DFT-r2SCAN predicts that monoclinic ordered TiSi0.5Ge0.5 (Pm, #6) has a volumetric mass density of 5.320 g/cm3, a mean nearest-neighbour (NN) spacing of 2.507 Å, an average distance from Si to its 9 nearest neighbors of 2.611 Å and an average distance from Ge to its 9 nearest neighbors of 2.612 Å.

DFT-r2SCAN predicts that monoclinic ordered Sn0.25Si0.75 (P2/m, #10) has a volumetric mass density of 3.595 g/cm3, a mean nearest-neighbour (NN) spacing of 2.411 Å, a lattice constant a of 7.005 Å, a lattice parameter b of 4.043 Å, a c-axis lattice parameter of 7.034 Å and a lattice parameter β (conventional cell) of 109.7 degrees.

DFT-r2SCAN predicts that LiRhNiIn (F-43m) has a volumetric mass density of 8.399 g/cm3, a mean nearest-neighbour (NN) spacing of 2.630 Å, a lattice constant a of 6.074 Å and a mean bond length between the Li site and its 8 nearest neighbours of 2.630 Å.

DFT-r2SCAN gives orthorhombic InNaS (Cmcm, #63) a volumetric mass density of 3.751 g/cm3, a mean nearest-neighbour (NN) spacing of 2.654 Å, a lattice constant a of 3.909 Å, a lattice parameter b of 14.16 Å, a c-axis lattice parameter of 5.435 Å and a mean bond length between the Na site and its 4 nearest neighbours of 2.802 Å.

DFT-r2SCAN gives orthorhombic BeO3Zn2 (Cmc21, #36) a volumetric mass density of 5.283 g/cm3, a mean nearest-neighbour (NN) spacing of 1.758 Å, a lattice constant a of 9.183 Å, a lattice parameter b of 5.293 Å, a c-axis lattice parameter of 4.857 Å and an average distance from Be to its 4 nearest neighbors of 1.658 Å.

DFT-r2SCAN predicts that rhombohedral Mn3Mo2Si (R-3m, #166) has a volumetric mass density of 8.380 g/cm3, a mean nearest-neighbour (NN) spacing of 2.512 Å, a lattice constant a of 4.745 Å, a c-axis lattice parameter of 11.73 Å and a mean bond length between the Mo site and its 16 nearest neighbours of 2.822 Å.

DFT-PBEsol gives triclinic Al3Gd2LaTe6 (P1, #1) a volumetric mass density of 6.761 g/cm3, a mean nearest-neighbour (NN) spacing of 2.841 Å, a lattice constant a of 6.065 Å, a lattice parameter b of 7.533 Å, a c-axis lattice parameter of 7.534 Å and an average distance from La to its 9 nearest neighbors of 3.221 Å.

In the lab, unstrained ZnSe (F-43m) shows a density of 5.26 g/cm³ (theoretical density). DFT-r2SCAN gives zinc monoselenide (+1% biaxial strain in the (110) plane) a volumetric mass density of 5.208 g/cm3, a mean nearest-neighbour (NN) spacing of 2.459 Å, a minimum first-shell distance around Se of 2.459 Å, a maximum first-shell Se–neighbour separation r_max of 2.468 Å and a lattice strain perpendicular to the (110) planes of -0.725 %.

DFT-r2SCAN gives trigonal Cu2Pt3 (P-3m1, #164) a volumetric mass density of 15.90 g/cm3, a mean nearest-neighbour (NN) spacing of 2.498 Å, a lattice constant a of 4.117 Å, a c-axis lattice parameter of 5.069 Å and an avg. 1NN shell distance (Pt site) of 2.690 Å.

DFT-r2SCAN gives rhombohedral AlInO6TiZn (R3, #146) a volumetric mass density of 5.571 g/cm3, a mean nearest-neighbour (NN) spacing of 1.928 Å, a lattice constant a of 5.157 Å, a c-axis lattice parameter of 13.63 Å, an average distance from In to its 6 nearest neighbors of 2.179 Å and an average distance from Al to its 6 nearest neighbors of 1.929 Å.

DFT-r2SCAN predicts that orthorhombic Al4V3 (Immm, #71) has a volumetric mass density of 4.319 g/cm3, a mean nearest-neighbour (NN) spacing of 2.540 Å, a lattice constant a of 2.655 Å, a lattice parameter b of 4.259 Å, a c-axis lattice parameter of 17.73 Å and an avg. 1NN shell distance (Al site) of 2.514 Å.

Experiment gives unstrained BN (cubic (c-BN), F-43m) a density of 3.49 g/cm³. DFT-r2SCAN predicts that cubic boron nitride (F-43m, #216) (+0.8% biaxial strain in the (110) plane) has a volumetric mass density of 3.445 g/cm3, a mean nearest-neighbour (NN) spacing of 1.567 Å, a minimum first-shell distance around B of 1.567 Å, a maximum first-shell B–neighbour separation r_max of 1.577 Å and a lattice strain perpendicular to the (110) planes of -0.168 %.